DFT results

At the r2SCAN+D3(BJ) level, a sheet of TaNi2Te2 [Pnma] (1 layer) shows an average nearest-neighbour interatomic distance of 2.502 Å, a vertical height h between the lowest and highest atoms of 5.440 Å, a unit-cell parameter a of 3.530 Å and a unit cell dimension b of 6.422 Å.

According to DFT (r2SCAN), Cu_Ni (site 2 of 2) in MgNi2O6Sb [R3] (1 out of 8) (remark: doubtful) has a DOS within ~0.4 eV of E_F of 0.184 states/eV per atom, a spin polarization near E_F of 97.47 %, a total spin magnetic moment of the cell of 9 μB and a largest local spin magnetic moment μ_spin of 1.444 μB.

At the DFT (r2SCAN) level, AlGaPd4S6 [P1] shows an enthalpy of formation of -0.60 eV per atom.

According to PET-OMat-S (machine-learned potential), La5As4Bi [I4/mmm] (remark: without LO-TO splitting) has a highest phonon wavenumber at q = 0 (without LO–TO splitting) of 166 cm^-1.